DFT results

Al2Si2O7 (C2/c) / the RPA on the volume (on r2SCAN's orbitals) / volume by the RPA 10.59 Å³ per atom
scheelite-type YVO4 (I41/a), (001) surface / r2SCAN meta-GGA / surface energy 0.84 J/m²
BeGeN₂ (Pna2₁), (120)-oriented surface / r2SCAN meta-GGA / surface energy 2.09 J/m²
fluorite-type AuGa₂, (110)-oriented surface / r2SCAN meta-GGA / work function 4.41 eV
V3Te4 (C2/m) / r2SCAN+rVV10 (remark: the magnetic order is undecided) / largest atomic moment 2.15 μB / magnetisation 0.00 T / size of the spin polarisation at Fermi level 0.00 % / lead of parallel spins over the best other order -3 meV per magnetic atom
Tl₃BS₃ (P2₁/m) / r2SCAN+rVV10 / formation energy -0.51 eV per atom
Na₃TlF₆ (P2₁/c) / r2SCAN meta-GGA / calculated band gap 4.26 eV
GeAs₄Se₈ (F4̄3m) / r2SCAN+rVV10 / magnetic moment 0.00 μB per atom
CaCuBi (F4̄3m) / the relaxation of a second structure type (r2SCAN) / calculated change of the functional's gap to the ZrBeSi-type form 0.00 eV / change of volume to the ZrBeSi-type form 1.7 %
AgIn3Sb2Te2 (P-4m2) / HSE06 hybrid DFT / bulk modulus in HSE06 42 GPa / shear modulus in HSE06 19 GPa / Young's modulus in HSE06 49 GPa
Ta2AuAl3 (P63/mmc), (11-20) surface / r2SCAN meta-GGA / surface energy 1.96 J/m²
Ti₂CoNi (P4/mmm), (212)-oriented surface / r2SCAN meta-GGA / surface energy 2.28 J/m²
titanium(II) selenide (P6̄m2), (213̄1)-oriented surface / r2SCAN meta-GGA / surface energy 1.07 J/m²
aluminium arsenide / derived from DFT (r2SCAN) / band gap of the r2SCAN run from which G0W0 starts 1.82 eV
ScMn₃Rh₃P₄ (P6̄m2) / r2SCAN+DMFT at 600 K with a fixed double counting / magnetic ions' share of the states at the poorer edge of the gap by DMFT, taken as 0 if there is no gap or a wide band sets it 0.00 %
Ti₂Zn₂In (Cmmm) / r2SCAN meta-GGA / bulk modulus 99 GPa